Simulation summary

Crystal, Case, Theory, Remark, Lower bound of log10 of the oxidized-Cu-to-SiO₂ uptake-rate ratio at 150 °C, Lower bound of log10 of the oxidized-Cu-to-SiO₂ uptake-rate ratio at 250 °C, Lower bound of log10 of the oxidized-Cu-to-SiO₂ uptake-rate ratio at 350 °C, "Upper estimate of the log10 relative uptake rate, surface-oxidized Cu versus SiO₂, at 150 °C", "Upper estimate of the log10 relative uptake rate, surface-oxidized Cu versus SiO₂, at 250 °C", "Upper estimate of the log10 relative uptake rate, surface-oxidized Cu versus SiO₂, at 350 °C"
Cu₂O(100) model of Cu native oxide with 5.6 bridging OH nm⁻² compared with amorphous SiO₂ with 4.1 OH nm⁻², "initial uptake of (1-ethyl-1,4-cyclohexadiene)(ethylbenzene)ruthenium with no inhibitor, under 10 Pa of precursor", transition-state theory on optB88-vdW//r2SCAN+rVV10 (no better than guessing on published processes), "r2SCAN+rVV10 missed its lab check on sticking probabilities; first steps on ideal surfaces, not a film's selectivity; one patch of a glass that a learned potential made; the limits are for a further step that takes 1 s or no time; the reference surface relaxed to a lower form; the slab has a lower form; this approach missed its lab check on selectivity; uptake on SiO2 is rough; uptake on oxidised Cu may be too low", -14.2, -16.0, -16.3, -10.2, -5.6, -3.6